Simulation summary

r²SCAN gives MnAl5 [C2/m] a ρ of 3.46 g cm⁻³, an energy relative to competing phases of 47 meV/atom, a cohesion energy of 3.64 eV atom⁻¹ and a total density of states (TDOS) at E_F of 0.47 per eV per atom.